Relaxed structures from a DFT study of Y on Sn's site in SnO2 (P42/mnm)

They can include metastable forms and reference structures, such as a clean host or a free molecule. Learned potentials proposed many of the starting structures, and made any amorphous part.

A periodic cell (O80Sn39Y, charge -1), relaxed in HSE06:
120
Lattice="9.5191 -4.7596 -6.4013 -4.7596 -9.5191 6.4013 -9.5191 4.7596 -6.4013" pbc="T T T"
O 0.965 -0.964 -11.346
O 1.444 -3.28 -9.602
O -1.552 -1.546 -9.602
Y 0 0 -9.602
O -3.283 1.443 -9.602
O -3.852 -5.694 -7.998
O -0.924 -3.85 -7.993
O 3.823 -3.846 -8.01
Sn -2.408 -2.409 -8.002
Sn 2.38 -2.375 -7.984
O -3.856 -0.934 -7.99
O -5.676 0.917 -8.013
O 0.965 -0.964 -7.858
O -3.283 -8.047 -6.407
O -1.443 -6.204 -6.407
O 3.3 -6.22 -6.404
Sn -4.774 -4.765 -6.403
Sn 0.015 -4.754 -6.4
Sn 4.749 -4.756 -6.403
O -3.317 -3.315 -6.396
O 1.496 -3.339 -6.379
O 6.169 -3.276 -6.421
O -6.219 -1.46 -6.399
O -1.477 -1.472 -6.396
Sn -4.77 0.004 -6.4
Sn 0 0 -6.375
O -8.023 1.421 -6.423
O -3.35 1.484 -6.382
O -5.725 -8.555 -4.944
O -0.903 -8.585 -4.813
O 3.826 -8.599 -4.802
Sn 7.111 -7.169 -4.801
Sn -7.14 -7.144 -4.818
Sn -2.352 -7.11 -4.801
Sn 2.38 -7.139 -4.8
O -3.836 -5.669 -4.81
O 0.933 -5.68 -4.801
O 5.663 -5.694 -4.813
O -5.689 -3.841 -4.795
O -0.908 -3.825 -4.805
O 3.843 -3.842 -4.79
Sn -7.139 -2.38 -4.8
Sn -2.381 -2.382 -4.803
Sn 2.393 -2.377 -4.799
O -8.59 -0.919 -4.795
O -3.847 -0.925 -4.8
O 0.929 -0.925 -4.779
O -5.696 0.914 -4.793
Sn -7.139 2.384 -4.818
O -1.477 -10.962 -3.201
Sn -0.014 -9.51 -3.201
Sn 4.739 -9.539 -3.201
O 1.456 -8.059 -3.201
O 6.174 -8.111 -3.201
O -3.208 -7.973 -3.201
O -6.204 -6.239 -3.201
O -1.415 -6.167 -3.201
O 3.304 -6.22 -3.201
Sn -9.514 -4.755 -3.201
Sn -4.76 -4.771 -3.201
Sn 4.773 -4.769 -3.201
Sn 0.02 -4.74 -3.201
O -8.062 -3.296 -3.201
O -3.303 -3.305 -3.201
O 1.475 -3.298 -3.201
O -10.976 -1.454 -3.201
O -6.216 -1.463 -3.201
O -1.465 -1.459 -3.201
Sn -9.519 0.011 -3.201
Sn -4.765 -0.004 -3.201
Sn 0 0 -3.201
O -3.317 1.457 -3.201
Sn 2.366 -11.902 -1.603
O 0.916 -10.436 -1.611
O -0.904 -8.585 -1.588
O 3.826 -8.599 -1.6
Sn -7.14 -7.144 -1.583
Sn -2.352 -7.11 -1.601
Sn 2.38 -7.139 -1.602
O -8.583 -5.673 -1.608
O -3.836 -5.669 -1.591
O 0.933 -5.679 -1.6
O -10.432 -3.834 -1.602
O -5.689 -3.841 -1.606
O -0.908 -3.825 -1.597
Sn -11.897 -2.378 -1.599
Sn -7.139 -2.38 -1.601
Sn -2.382 -2.382 -1.599
Sn 2.393 -2.377 -1.603
O -8.59 -0.919 -1.606
O -3.847 -0.925 -1.601
O 0.929 -0.925 -1.622
O -5.724 -8.555 -1.457
O -1.41 -11.003 0.02
O 3.263 -10.94 -0.022
Sn 0.01 -9.523 0.002
O 1.46 -8.059 0.003
O -3.283 -8.047 0.006
O -10.929 -6.243 -0.02
O -6.256 -6.18 0.022
O -1.443 -6.204 0.006
Sn -9.509 -4.763 -0.002
Sn -4.774 -4.765 0.002
Sn 0.015 -4.754 -0.002
O -8.059 -3.299 -0.003
O -3.317 -3.315 -0.006
O -1.477 -1.472 -0.006
Sn 0 0 -0.027
O 0.937 -10.433 1.608
O -5.689 -8.594 1.622
O -0.912 -8.594 1.601
Sn -7.153 -7.142 1.603
Sn -2.378 -7.137 1.599
O -8.603 -5.677 1.612
O -3.852 -5.694 1.597
O -0.924 -3.85 1.592
O -1.443 -10.976 3.201
O -3.295 -8.06 3.201
O -6.234 -6.221 3.201
O -5.689 -8.594 4.779

A periodic cell (O80Sn39Y, charge +1, net moment 2 μB), relaxed in HSE06:
120
Lattice="9.5191 -4.7596 -6.4013 -4.7596 -9.5191 6.4013 -9.5191 4.7596 -6.4013" pbc="T T T"
O 1.013 -0.998 -11.427
O 1.423 -3.227 -9.602
O -1.537 -1.486 -9.602
Y 0.251 -0.244 -9.602
O -3.261 1.442 -9.602
O -3.871 -5.677 -7.994
O 3.873 -3.86 -8.012
O -0.908 -3.83 -7.992
Sn -2.399 -2.417 -8.008
Sn 2.437 -2.428 -7.964
O -3.828 -0.941 -7.999
O -5.632 0.909 -8.014
O 1.013 -0.998 -7.777
O -3.342 -8.029 -6.381
O -1.464 -6.196 -6.404
O 3.304 -6.224 -6.402
Sn 0.019 -4.758 -6.398
Sn 4.771 -4.785 -6.396
Sn -4.775 -4.745 -6.396
O 1.525 -3.36 -6.369
O -3.3 -3.304 -6.393
O 6.22 -3.302 -6.382
O -6.215 -1.464 -6.401
O -1.465 -1.427 -6.418
Sn -4.748 -0.025 -6.407
O -7.994 1.4 -6.433
O -3.299 1.457 -6.421
Sn 0.076 -0.067 -6.291
O -5.708 -8.567 -4.901
O -0.938 -8.585 -4.794
O 3.814 -8.603 -4.809
Sn 7.12 -7.177 -4.794
Sn -2.362 -7.09 -4.792
Sn 2.37 -7.14 -4.8
Sn -7.237 -7.04 -4.8
O -3.849 -5.662 -4.805
O 0.918 -5.691 -4.8
O 5.691 -5.701 -4.804
O 3.887 -3.85 -4.789
O -5.706 -3.844 -4.792
O -0.89 -3.81 -4.808
Sn -7.146 -2.371 -4.799
Sn -2.363 -2.381 -4.803
Sn 2.431 -2.407 -4.787
O -8.586 -0.902 -4.793
O -3.818 -0.93 -4.81
O -5.646 0.9 -4.791
Sn -7.082 2.332 -4.838
O 0.968 -0.952 -4.728
O -1.523 -10.934 -3.201
Sn -0.006 -9.518 -3.201
Sn 4.725 -9.524 -3.201
O 1.452 -8.068 -3.201
O 6.189 -8.107 -3.201
O -3.291 -7.958 -3.201
O -6.207 -6.245 -3.201
O -1.436 -6.159 -3.201
O 3.303 -6.23 -3.201
Sn 4.78 -4.797 -3.201
Sn -9.585 -4.68 -3.201
Sn -4.754 -4.745 -3.201
Sn 0.026 -4.74 -3.201
O -8.093 -3.269 -3.201
O -3.294 -3.294 -3.201
O 1.514 -3.334 -3.201
O -6.206 -1.464 -3.201
O -10.99 -1.437 -3.201
O -1.454 -1.45 -3.201
Sn -9.518 0.013 -3.201
Sn -4.725 -0.037 -3.201
O -3.292 1.445 -3.201
O 0.968 -0.952 -1.673
Sn 2.373 -11.904 -1.596
O 0.908 -10.446 -1.598
O -0.938 -8.586 -1.608
O 3.815 -8.603 -1.592
Sn -2.362 -7.09 -1.61
Sn 2.37 -7.14 -1.601
Sn -7.237 -7.04 -1.601
O -3.849 -5.662 -1.597
O 0.918 -5.691 -1.602
O -8.63 -5.606 -1.619
O -10.489 -3.811 -1.581
O -5.706 -3.844 -1.61
O -0.89 -3.81 -1.594
Sn -7.146 -2.371 -1.602
Sn -2.363 -2.381 -1.598
Sn 2.431 -2.407 -1.614
Sn -11.927 -2.344 -1.596
O -8.586 -0.902 -1.608
O -3.818 -0.93 -1.591
O -5.708 -8.567 -1.5
Sn 0.076 -0.067 -0.11
O -1.389 -11.016 0.028
O 3.284 -10.975 0.016
Sn -0.023 -9.487 -0.012
O -3.343 -8.029 -0.02
O 1.442 -8.048 0.004
O -10.909 -6.256 -0.028
O -6.236 -6.215 -0.016
O -1.464 -6.196 0.002
Sn 0.019 -4.758 -0.003
Sn -9.542 -4.728 0.012
Sn -4.775 -4.745 -0.006
O -8.077 -3.289 -0.004
O -3.3 -3.304 -0.008
O -1.465 -1.427 0.017
O 0.89 -10.365 1.619
O -5.673 -8.603 1.606
O -0.97 -8.571 1.581
Sn -7.146 -7.145 1.596
Sn -2.408 -7.104 1.596
O -8.612 -5.687 1.598
O -3.871 -5.677 1.592
O -0.908 -3.83 1.591
O -1.416 -10.986 3.201
Sn -4.76 -9.508 3.201
O -3.314 -8.039 3.201
O -6.232 -6.229 3.201
O -5.673 -8.603 4.795

A periodic cell (O80Sn39Y, net moment 1 μB), relaxed in HSE06:
120
Lattice="9.5191 -4.7596 -6.4013 -4.7596 -9.5191 6.4013 -9.5191 4.7596 -6.4013" pbc="T T T"
O 0.997 -0.987 -11.398
Y 0.113 -0.108 -9.666
O 1.441 -3.26 -9.603
O -1.548 -1.519 -9.583
O -3.266 1.438 -9.581
O -3.855 -5.678 -8
O 3.846 -3.852 -8.013
O -0.915 -3.844 -7.992
Sn -2.409 -2.428 -8.007
Sn 2.407 -2.397 -7.98
O -3.841 -0.943 -7.99
O -5.654 0.922 -8.013
O 0.979 -0.967 -7.842
O -3.292 -8.035 -6.404
O -1.447 -6.196 -6.401
O 3.308 -6.221 -6.405
Sn -4.78 -4.756 -6.402
Sn 0.02 -4.756 -6.398
Sn 4.769 -4.77 -6.405
O -3.305 -3.309 -6.391
O 1.504 -3.335 -6.376
O 6.185 -3.283 -6.417
O -6.218 -1.463 -6.402
O -1.467 -1.435 -6.416
Sn -4.764 -0.011 -6.408
O -8 1.404 -6.427
O -3.309 1.464 -6.417
Sn 0.089 -0.083 -6.298
O -5.704 -8.57 -4.911
O -0.928 -8.579 -4.793
O 3.818 -8.607 -4.812
Sn -7.125 -7.153 -4.816
Sn 7.122 -7.161 -4.8
Sn -2.37 -7.096 -4.797
Sn 2.38 -7.137 -4.802
O -3.846 -5.662 -4.807
O 0.936 -5.675 -4.801
O 5.679 -5.694 -4.806
O 3.871 -3.854 -4.789
O -5.692 -3.841 -4.792
O -0.894 -3.808 -4.808
Sn -7.139 -2.377 -4.801
Sn -2.371 -2.377 -4.803
Sn 2.431 -2.408 -4.786
O -8.587 -0.914 -4.796
O -3.83 -0.924 -4.81
O -5.666 0.909 -4.797
Sn -7.107 2.358 -4.829
O 0.97 -0.956 -4.721
O -1.489 -10.952 -3.202
Sn -0.006 -9.514 -3.203
Sn 4.734 -9.532 -3.206
O 1.457 -8.063 -3.205
O 6.182 -8.111 -3.21
O -3.244 -7.959 -3.181
O -6.199 -6.247 -3.18
O -1.42 -6.161 -3.208
O 3.306 -6.225 -3.2
Sn -4.753 -4.758 -3.198
Sn 4.78 -4.784 -3.196
Sn -9.547 -4.716 -3.217
Sn 0.027 -4.738 -3.202
O -8.075 -3.282 -3.204
O -3.296 -3.299 -3.201
O 1.498 -3.315 -3.193
O -6.209 -1.463 -3.203
O -1.456 -1.454 -3.202
O -10.981 -1.445 -3.206
Sn -9.516 0.012 -3.203
Sn -4.745 -0.018 -3.203
O -3.302 1.451 -3.213
Sn 2.365 -11.898 -1.607
O 0.915 -10.444 -1.615
O -0.906 -8.59 -1.589
O 3.826 -8.596 -1.602
Sn -2.334 -7.099 -1.606
Sn 2.374 -7.142 -1.603
Sn -7.243 -7.035 -1.601
O -3.832 -5.666 -1.593
O 0.922 -5.691 -1.6
O -8.627 -5.607 -1.608
O -10.457 -3.813 -1.603
O -5.699 -3.845 -1.607
O -0.899 -3.825 -1.597
Sn -11.907 -2.356 -1.598
Sn -7.141 -2.373 -1.603
Sn -2.368 -2.384 -1.598
Sn 2.401 -2.375 -1.601
O -8.585 -0.908 -1.608
O -3.831 -0.93 -1.603
O 0.935 -0.921 -1.616
O -5.731 -8.546 -1.444
O -1.407 -11.006 0.023
O 3.268 -10.945 -0.019
Sn 0.019 -9.529 0.001
O 1.46 -8.062 0.004
O -3.325 -8.042 -0.016
O -10.912 -6.247 -0.022
O -6.234 -6.212 -0.014
O -1.453 -6.202 0.009
Sn -4.766 -4.754 -0.005
Sn 0.02 -4.753 -0.002
Sn -9.545 -4.721 0.011
O -8.072 -3.285 -0.003
O -3.309 -3.309 -0.005
O -1.47 -1.464 -0.005
O 0.938 -10.432 1.621
O -5.665 -8.614 1.608
O -0.938 -8.589 1.579
Sn -7.14 -7.149 1.592
Sn -2.393 -7.124 1.597
O -8.602 -5.678 1.593
O -3.863 -5.692 1.59
O -0.912 -3.836 1.592
O -1.427 -10.981 3.206
Sn -4.757 -9.513 3.222
O -3.302 -8.049 3.198
O -6.23 -6.226 3.189
O -5.69 -8.585 4.781
Sn -4.764 -9.505 6.367

A periodic cell (O80Sn39Y, charge -1), relaxed in HSE06:
120
Lattice="9.5191 -4.7596 -6.4013 -4.7596 -9.5191 6.4013 -9.5191 4.7596 -6.4013" pbc="T T T"
O 0.968 -0.965 -11.345
O 1.447 -3.281 -9.601
O -1.549 -1.547 -9.601
Y 0.003 -0.001 -9.601
O -3.28 1.442 -9.601
O -3.849 -5.695 -7.997
O -0.92 -3.851 -7.992
O 3.826 -3.847 -8.009
Sn -2.405 -2.41 -8.001
Sn 2.383 -2.376 -7.984
O -3.853 -0.935 -7.989
O -5.673 0.916 -8.012
O 0.968 -0.965 -7.857
O -3.28 -8.048 -6.406
O -1.439 -6.205 -6.406
O 3.303 -6.221 -6.403
Sn -4.771 -4.766 -6.402
Sn 0.018 -4.755 -6.399
Sn 4.753 -4.757 -6.402
O -3.314 -3.316 -6.395
O 1.5 -3.34 -6.379
O 6.173 -3.277 -6.42
O -6.216 -1.461 -6.398
O -1.474 -1.473 -6.395
Sn -4.767 0.003 -6.399
Sn 0.003 -0.001 -6.374
O -8.019 1.42 -6.422
O -3.346 1.483 -6.381
O -5.721 -8.556 -4.944
O -0.9 -8.586 -4.812
O 3.829 -8.6 -4.801
Sn 7.115 -7.17 -4.8
Sn -7.136 -7.145 -4.818
Sn -2.349 -7.111 -4.8
Sn 2.383 -7.14 -4.799
O -3.833 -5.67 -4.809
O 0.937 -5.68 -4.801
O 5.666 -5.695 -4.812
O -5.686 -3.841 -4.795
O -0.905 -3.826 -4.804
O 3.847 -3.843 -4.789
Sn -7.136 -2.381 -4.799
Sn -2.378 -2.383 -4.802
Sn 2.397 -2.378 -4.798
O -8.587 -0.92 -4.794
O -3.844 -0.926 -4.799
O 0.932 -0.926 -4.778
O -5.693 0.913 -4.793
Sn -7.136 2.383 -4.818
O -1.473 -10.963 -3.2
Sn -0.011 -9.511 -3.2
Sn 4.742 -9.54 -3.2
O 1.459 -8.06 -3.2
O 6.177 -8.112 -3.2
O -3.205 -7.974 -3.2
O -6.2 -6.24 -3.2
O -1.411 -6.168 -3.2
O 3.307 -6.221 -3.2
Sn -9.51 -4.756 -3.2
Sn -4.757 -4.771 -3.2
Sn 4.777 -4.77 -3.2
Sn 0.024 -4.741 -3.2
O -8.059 -3.297 -3.2
O -3.3 -3.306 -3.2
O 1.478 -3.299 -3.2
O -10.972 -1.455 -3.2
O -6.213 -1.464 -3.2
O -1.461 -1.46 -3.2
Sn -9.516 0.01 -3.2
Sn -4.762 -0.005 -3.2
Sn 0.003 -0.001 -3.2
O -3.314 1.456 -3.2
Sn 2.369 -11.903 -1.602
O 0.919 -10.437 -1.611
O -0.9 -8.586 -1.588
O 3.829 -8.6 -1.599
Sn -7.136 -7.145 -1.582
Sn -2.349 -7.111 -1.6
Sn 2.383 -7.14 -1.601
O -8.579 -5.674 -1.607
O -3.833 -5.67 -1.591
O 0.937 -5.68 -1.599
O -10.428 -3.835 -1.601
O -5.686 -3.841 -1.605
O -0.905 -3.826 -1.596
Sn -11.894 -2.378 -1.598
Sn -7.136 -2.381 -1.601
Sn -2.378 -2.383 -1.598
Sn 2.397 -2.378 -1.602
O -8.587 -0.92 -1.605
O -3.844 -0.926 -1.601
O 0.932 -0.926 -1.622
O -5.721 -8.556 -1.456
O -1.406 -11.004 0.02
O 3.266 -10.941 -0.021
Sn 0.014 -9.524 0.002
O 1.463 -8.06 0.003
O -3.28 -8.048 0.007
O -10.926 -6.244 -0.019
O -6.253 -6.181 0.023
O -1.439 -6.205 0.006
Sn -9.506 -4.764 -0.001
Sn -4.771 -4.766 0.002
Sn 0.018 -4.755 -0.001
O -8.056 -3.3 -0.002
O -3.314 -3.316 -0.005
O -1.473 -1.473 -0.005
Sn 0.003 -0.001 -0.026
O 0.94 -10.434 1.609
O -5.685 -8.595 1.623
O -0.909 -8.595 1.602
Sn -7.15 -7.143 1.603
Sn -2.375 -7.138 1.599
O -8.6 -5.678 1.612
O -3.849 -5.695 1.598
O -0.92 -3.851 1.592
O -1.439 -10.977 3.201
O -3.292 -8.061 3.201
O -6.231 -6.222 3.201
O -5.685 -8.595 4.78
